Formula & Method & Remark & Result \\
\hline
MoTeSe/PtSe$_{2}$ bilayer & HSE06 with r²SCAN's spin-orbit shift & - & theoretical E$_{g}$(PtSe$_{2}$) 1.741 eV; theoretical E$_{g}$(MoTeSe) 1.592 eV \\
film of monoclinic As$_{2}$Se$_{3}$ (010) on cubic BeS (110) & r²SCAN+rVV10 with HSE06 band edges & - & valence band offset (As$_{2}$Se$_{3}$ relative to BeS) 1.45 eV; conduction band offset (As$_{2}$Se$_{3}$ relative to BeS) -0.66 eV \\
Pm-3m TiRe(100) on Fm-3m CoO(100) & r²SCAN+rVV10 & - & closest atomic contact across the interface 1.92 Å; interface dipole potential 0.17 eV \\
Ta(110) on TiSi(110) (FeB structure) & r²SCAN+rVV10 & this method failed its lab check & W$_{sep}$ 3.67 J m⁻²; work of adhesion (capped at twice the metal surface energy) 3.67 J m⁻²; wetting angle θ 73 deg \\
tetragonal CaHCl (001)/monoclinic Sr$_{2}$B$_{2}$O$_{5}$ (001) & r²SCAN+rVV10 & - & W$_{sep}$ 0.26 J m⁻²; closest atomic contact across the interface 3.07 Å; interface dipole potential 0.24 eV \\
P42/mnm MnF2(100) on P63/mmc BN(0001) & r²SCAN+rVV10 with HSE06 band edges & - & valence band offset (MnF$_{2}$ relative to BN) -0.87 eV; conduction band offset (MnF$_{2}$ relative to BN) -1.56 eV \\
Ta2Se on O-terminated diamond(001) & r²SCAN & - & interface energy E$_{int}$ -4.03 J m⁻² \\
Zr$_{3}$Cu$_{4}$Si$_{2}$/InGaAs$_{2}$ (110) Schottky junction & r²SCAN & - & interface energy E$_{int}$ -0.01 J m⁻² \\
film of zinc-blende AlSb (100) on tetragonal BaO$_{2}$ (001) & r²SCAN+rVV10 with HSE06 band edges & - & valence band offset (AlSb relative to BaO$_{2}$) 1.51 eV; conduction band offset (AlSb relative to BaO$_{2}$) -0.80 eV \\
Ca$_{0.6}$Si$_{0.4}$O$_{1.2}$N$_{0.13}$–4H-SiC interface & r²SCAN with hybrid band edges & a learned potential made the glass & hole barrier height 2.398 eV \\
KBr (001) with a Pd (111) overlayer & r²SCAN+rVV10 with HSE06 band edges & - & φ$_{Bn}$ 2.43 eV \\
HfAl3 on ZnO(0001) & r²SCAN with HSE06 band edges & this method failed its lab check & φ$_{Bn}$ -0.59 eV; φ$_{Bp}$ 3.09 eV \\